| compound | space group | method | result |
|---|---|---|---|
| RbSbO$_2$ | C2/c | r2SCAN + SOC | valence-band spin splitting Δ$_v$ 0.00 meV; valence-band spin-splitting constant 0.00 eV Å; CB spin splitting 0.00 meV; conduction-band spin-splitting coefficient α 0.00 eV Å |
| IrInGa | P-62m | r2SCAN | Ga quadrupolar coupling constant C$_Q$ (absolute value) 17.7 MHz; highest ν$_{NQR}$(Ga) 8.86 MHz |